Simulation summary

| Formula | Space group | System | Theory | Result | experiment |
|---|---|---|---|---|---|
| Os | P63/mmc | (11-20) surface, 12.4 Å film | PBE | work function 4.8 eV | Os (P63/mmc): work function = 5.93 eV (thermionic) |
| YLaO3 | C2/m | (010) slab, 7.6 Å film | PBEsol | electron affinity 1.4 eV | - |
| Ti2SrBaO6 | Cm | Fe on the Ti site (site 1 of 2), 1 in 6 | PBEsol | substitution energy 6.4 eV | - |
| antiperovskite Sc3AlC | Pm-3m | neutral Al-on-C antisite, 40-atom cell | PBE | density of states within about 0.4 eV of the Fermi level 0.500 states/eV per atom | - |